Computed values

[ωB97M-V//r2SCAN+rVV10] amorphous TiO2 with 4.1 OH per nm², reaction O-H* + Si(nPr)(OMe)3 → O-Si(nPr)(OMe)2* + MeOH (Si(nPr)(OMe)3 = trimethoxy(propyl)silane), 1.46 nm² cell (remark: r2SCAN+rVV10 missed its lab check on barriers; one patch of a glass that a learned potential made; the saddle covers only part of the step; the saddle may be that of another motion): activation energy E_a referenced to the adsorbed state = 0.53 eV, apparent barrier (transition state vs. separated reactants) = -0.89 eV
[r2SCAN+rVV10//rev-vdW-DF2] the reaction CH2C(CH)C(CH2)CH2* → CH2C(CH2)C(CH)CH* + H* on Ru/Si-terminated CsCl-type RuSi(110) (remark: the same calculation in rev-vdW-DF2 missed its lab check): E_a from the adsorbed reactant = 0.73 eV
[DFT-r2SCAN] alpha-aluminum oxide in R3̄c, Pd_Al, charge -3, atom: Pd with 3 O at 2.10 Å, part of the defect: QTAIM atomic charge of Pd in the ground state = -0.06 e
[ωB97M-V//ωB97X-D3(BJ)] gas-phase ligand exchange Ti(N(CH3)2)4 + BH3 → TiH(N(CH3)2)3 + BH2N(CH3)2 (remark: not checked against measurements): H(products) − H(reactants) at 298 K = -77.2 kJ/mol, reaction free energy ΔG at 100 °C and 1 bar = -81.0 kJ/mol, reaction free energy ΔG at 200 °C and 1 bar = -83.1 kJ/mol, reaction free energy ΔG at 300 °C and 1 bar = -85.3 kJ/mol, reaction free energy ΔG at 400 °C and 1 bar = -87.7 kJ/mol
[DFT-r2SCAN] amorphous In-Zn-O with In:Zn = 1:2, Zn atom (bonded to 4 O; 3.91 Å from the defect) at interstitial H (charge +1; as a hydroxyl; nearest metals Zn at 2.4 Å, Zn at 2.6 Å, Zn at 2.6 Å, Zn at 2.6 Å and Zn at 2.7 Å) (remark: not checked against measurements; a learned potential made the glass; the structure isn't a minimum in HSE06; without the cell's charged background, about 0.2 eV higher per unit of positive charge; with the core hole its sign may differ): initial-state ΔBE(Zn 1s) vs. the Zn mean in the defect-free film = 0.11 eV, initial-state contribution to the Zn 1s binding energy shift, referenced to the same atom with no defect present = -0.19 eV
[rev-vdW-DF2//PBE0-D3(BJ)] the gas-phase reaction Al(iPr-amd)I2 → Al(CH3)I2 + CH3CH(CH3)NC(CH3)NCHCH3, iPr-amd: N,N'-diisopropylacetamidinate (remark: not checked against measurements): 298 K enthalpy of reaction = 268.2 kJ/mol
[optB88-vdW//rev-vdW-DF2] copper dialuminide in I4/mcm, (1 0 1) slab, outer planes as cut: Al/Cu/Al/Al at depths of 0.0/0.3/0.7/1.9 Å, axes: 6.0 × 6.0 × 4.9 Å (remark: not checked against measurements): workfunction = 4.69 eV
[ωB97X-D3(BJ)] gaseous Pb(OH)2⁻, doublet, anion of: dihydroxolead: Pb partial atomic charge (Hirshfeld) = -0.14 e, charge on each hydroxyl ligand (Hirshfeld) = -0.43 e, Hirshfeld ρ_s(Pb) = 0.91, ρ_spin per OH ligand (Hirshfeld) = 0.04